Ga2MgN4Si [No. 121], Ge on the Ga site, 1 in 10; MS0 (remark: doubtful: it includes the strain energy of another functional's geometry); substitution energy 2.69 eV
AlMgY2 [No. 123], Sn on the Al site, 1 in 8; PET-OMAD-S (machine-learned potential); substitution energy -0.89 eV